Simulation summary

r2SCAN+rVV10 with HSE06 band edges predicts that 1L-BiOBr in contact with ZrC(100) (remark: this method failed a lab check: a barrier's change between two contacts, against spectra) has a p-type Schottky barrier height of 3.564 eV.

r2SCAN+rVV10 predicts that a RuP2(010) [Pnnm]/BaTe(100) [Fm-3m] junction has a work of interfacial separation of 0.76 J/m^2, a minimum atom–atom distance between film and substrate of 3.05 Å and an interface dipole potential of 1.46 eV.

r2SCAN+rVV10 gives a Sc5Si3(0001) [P6_3/mcm]/La2O3(0001) [P-3m1] junction a minimum atom–atom distance between film and substrate of 2.02 Å and an interface dipole potential of 1.41 eV.

dielectric-dependent PBE0 gives the Y2Zr2O7/4H-SiC insulator-semiconductor interface (remark: a learned potential made the glass) a calculated gate dielectric bandgap of 5.725 eV.

r2SCAN+rVV10 gives Tl(0001) on TaN-ended Ta2N(11−21) (ε-Fe2N structure) a work of separation (WoS) of 1.71 J/m^2, an adhesion work (no more than twice the surface energy of the metal) of 0.94 J/m^2, an equilibrium contact angle of 0 ° and an interfacial separation of 2.48 Å.

r2SCAN with HSE06 band edges predicts that BAs(001) covered by ZrSi2 (remark: this method failed a lab check: a barrier's change between two contacts on one III–V crystal; this method failed a lab check: a barrier's change between two nitrides or other such compounds on Si or Ge) has an n-type Schottky barrier height of 1.30 eV and a p-type Schottky barrier height of 0.46 eV.

r2SCAN+rVV10 with HSE06 band edges predicts that a TaSi2(0001) [P6_422]/AlInAs2(100) [P-4m2] [zincblende (110)] stack (remark: this method failed a lab check: a barrier's change between two metals on one substrate) has an n-type Schottky barrier height of 0.61 eV and a p-type Schottky barrier height of 0.78 eV.

r2SCAN with HSE06 band edges gives GaN(10-10) covered by Eu (remark: this method failed its lab check) an n-type Schottky barrier height of 1.04 eV and a p-type Schottky barrier height of 2.11 eV.